H-terminated Ge(111) (one H per surface Ge atom), etch step (*Ge)SiCl3 → *GeCl + SiCl2(g) (SiCl2 leaving), simulation cell of 1.25 nm² by r2SCAN+rVV10 (remark: the saddle covers only part of the step) → Ge-Cl distance at the transition state (a bond that the reaction forms) 2.45 Å, scissile Si–Cl bond length in the transition structure 2.34 angstrom, scissile Si–Ge bond length in the transition structure 2.90 angstrom